Simulation summary

| compound | symmetry | case | functional | remark | result |
|---|---|---|---|---|---|
| Ni3In | Pm-3m | +1% uniaxial strain along [110] | MACE-MPA-0 (machine-learned potential) | - | cell volume per atom 13.1 Å³ per atom |
| CsCoS$_{2}$ | Immm | - | DFT (r2SCAN) | - | net spin moment 0.95 μB/atom |
| BaLa$_{2}$Zn$_{3}$ | P4/mmm | - | r2SCAN+SOC | doubtful: it includes the strain energy of another functional's geometry | formation energy from the elements -0.27 eV/atom |
| double perovskite strontium aluminum tantalate | - | at 5 GPa | DFT (PBEsol) | without LO-TO splitting | highest phonon wavenumber at q = 0 (without LO–TO splitting) 889 cm^-1 |
| RhInBr6 | C2 | - | DFT (LDA) | - | G$_{H}$ 11.38 GPa; VRH Young's modulus 29.42 GPa; Poisson's ratio (Hill) 0.293 |
| Mg$_{2}$CdZnTe$_{4}$ | Amm2 | - | hybrid DFT (HSE06) | - | calculated smallest direct gap 2.300 eV |
| TaGeSe$_{2}$ | P$\bar{6}$m2 | - | PET-MAD-S 1.6 (machine-learned potential) | - | formation energy from the elements -0.48 eV/atom |
| ScHfTaO6 | P42nm | - | DFT (PBEsol) | - | stiffness matrix element C13 144.2 GPa; stiffness matrix element C33 455.4 GPa; stiffness matrix element C44 96.46 GPa; Poisson's ratio (Hill) 0.298; longitudinal sound speed in the polycrystalline material 6.708 km s⁻¹; polycrystalline transverse sound velocity 3.600 km s⁻¹ |
| NaCu$_{2}$Ag$_{3}$Cl$_{6}$ | C2 | - | DFT (PBEsol) | - | conduction-band effective mass 0.27 m0 |
| GaB$_{2}$NSb$_{2}$ | P3m1 | - | DFT (r2SCAN) | - | DOS within ~0.2 eV of E$_{F}$ 0.078 states/eV per atom; G$_{H}$ 71.80 GPa; VRH Young's modulus 175.2 GPa; stiffness matrix element C11 210.8 GPa; stiffness matrix element C12 59.61 GPa; stiffness matrix element C13 36.23 GPa |
| ScInAl$_{2}$N$_{4}$ | R$\bar{3}$m | - | PET-OMAD-S (machine-learned potential) | - | G$_{H}$ 140.4 GPa; VRH Young's modulus 345.7 GPa; stiffness matrix element C11 432.5 GPa; stiffness matrix element C12 143.5 GPa; stiffness matrix element C13 77.74 GPa; stiffness matrix element C33 464.6 GPa |
| RhPdCuAl | F$\bar{4}$3m | - | DFT (PBEsol) | - | formation energy from the elements -0.61 eV/atom |